HfBiYO5 [P21/c, monoclinic] by r2SCAN+rVV10 -> theoretical density 8.41 g cm⁻³, energy above the convex hull of competing phases 58 meV per atom, cohesive energy per atom 6.54 eV per atom
GeTcO4 [Cmmm, orthorhombic] by HSE06 hybrid DFT -> computed direct gap Eg^dir 2.67 eV
ScSi2O6 [P2/c, monoclinic] by r2SCAN meta-GGA -> computed direct gap Eg^dir 3.95 eV
CoWO6B [P-1, triclinic] by r2SCAN+U -> theoretical density 6.32 g cm⁻³, energy above the convex hull of competing phases 98 meV per atom
CaTiRhAgBi3 [P21/m] by r2SCAN meta-GGA -> theoretical density 8.68 g cm⁻³, energy above the convex hull of competing phases 66 meV per atom, cohesive energy per atom 3.60 eV per atom, DOS at the Fermi level 0.41 per eV per atom
Zn3W4 [P321, trigonal] by r2SCAN meta-GGA -> E_form 0.03 eV per atom
TiMgO2 [P63/mmc, hexagonal] by r2SCAN+U -> theoretical density 4.60 g cm⁻³, energy above the convex hull of competing phases 62 meV per atom
NiZnP [Pnma] by r2SCAN+rVV10 -> net spin moment 0.00 Bohr magnetons per atom
CrSc3N [P-1, triclinic] by DFT (PBEsol) -> incompressibility 82 GPa
MgMn2Zn [Fm-3m] by r2SCAN meta-GGA -> maximum atomic magnetic moment μ_max 3.98 μB, magnetization 0.00 T, magnitude of the spin polarisation P at the Fermi energy 0.00 %, energy of the lowest non-ferromagnetic order relative to the ferromagnetic state -64 meV per magnetic atom
Sn13Co4Na3 [Pm-3n, cubic] by r2SCAN meta-GGA -> E_form 0.02 eV per atom
AlIn2FeO6 [P-6m2, hexagonal] by HSE06 hybrid DFT -> E_form -2.02 eV per atom
CoOF [Pmn21, orthorhombic] by HSE06 hybrid DFT -> computed bandgap energy 3.16 eV
Ti2O7S [Cccm, orthorhombic] by r2SCAN meta-GGA -> computed bandgap energy 2.99 eV
Zn2OSe [P21], no spin by r2SCAN+rVV10 -> theoretical density 5.48 g cm⁻³, cohesive energy per atom 3.38 eV per atom
In2CuCo3Ti2 [Pn-3m, cubic] by r2SCAN meta-GGA -> E_form -0.22 eV per atom
AlNi4Hg2LiO8 [P2/m, monoclinic] by r2SCAN+U -> volume per atom 10.5 Å³ per atom
La2SbO5 [P-1] by r2SCAN+rVV10 -> theoretical density 6.88 g cm⁻³, energy above the convex hull of competing phases 68 meV per atom, cohesive energy per atom 6.18 eV per atom
Au4YP2F [Cmmm, orthorhombic] by r2SCAN+rVV10 -> net spin moment 0.00 Bohr magnetons per atom
MoNbZrS5 [P3m1, trigonal] by r2SCAN+rVV10 -> theoretical density 4.90 g cm⁻³, energy above the convex hull of competing phases 183 meV per atom, cohesive energy per atom 5.48 eV per atom, DOS at the Fermi level 0.43 per eV per atom
YRhB2O6 [P-1] by r2SCAN meta-GGA -> E_form -2.46 eV per atom
TiGe2N4 [R-3, rhombohedral] by r2SCAN meta-GGA -> net spin moment 0.00 Bohr magnetons per atom
Cr4Co11H15 [I4/m] by r2SCAN meta-GGA -> maximum atomic magnetic moment μ_max 2.15 μB, magnetization 0.00 T, magnitude of the spin polarisation P at the Fermi energy 0.00 %, energy of the lowest non-ferromagnetic order relative to the ferromagnetic state -36 meV per magnetic atom
BiNbSbSe6 [P-1] by r2SCAN+rVV10 -> volume per atom 28.5 Å³ per atom
CrMnSr2AsO3 [P4/nmm, tetragonal] by r2SCAN meta-GGA -> E_form -2.24 eV per atom
ScLuO3 [P63cm, hexagonal] by r2SCAN meta-GGA -> theoretical density 6.89 g cm⁻³, energy above the convex hull of competing phases 45 meV per atom, cohesive energy per atom 7.19 eV per atom
VNbSrNaO6 (021) [P21, monoclinic] by r2SCAN meta-GGA (remark: perhaps lowered by a distortion) -> surface energy γ 0.95 J m⁻²
BaY2MnHPO2F2 [P63mc] by r2SCAN meta-GGA -> volume per atom 16.2 Å³ per atom
TiGaSc2O6 [P-31c, trigonal] by r2SCAN+U -> net spin moment 0.00 Bohr magnetons per atom
Ga2Ni2O5 [Pmma, orthorhombic] by r2SCAN+U -> maximum atomic magnetic moment μ_max 1.68 μB, magnetization 0.00 T, energy of the lowest non-ferromagnetic order relative to the ferromagnetic state -80 meV per magnetic atom
Mo2O5 [P4/n, tetragonal] by r2SCAN+U -> incompressibility 34 GPa
V2Fe4MgO12 [Cm, monoclinic] by r2SCAN+U -> volume per atom 12.1 Å³ per atom